Compound; System; Method; Magnetization integrated over the atomic spheres of the MoCl at 148.44 fs [μ_B]; Magnetization integrated over the atomic spheres of the MoCl at 197.56 fs [μ_B]; Magnetization integrated over the atomic spheres of the MoCl at 255.61 fs [μ_B]
initially adsorbate-free Mo(110) slab with Cl added at an areal density of 7.2 nm⁻²; recoil ejection of MoCl from the surface, 10.42 eV outward recoil normal to the surface applied to all of MoCl including shared ligands, one trajectory, 10 Mo-Mo, 1 Mo-Cl, 2 Cl-Mo bonds to the surface, Mo 1.90 Å below the highest atom, A = 0.84 nm², T = 0 K; r2SCAN molecular dynamics; 3.96; 3.93; 4.05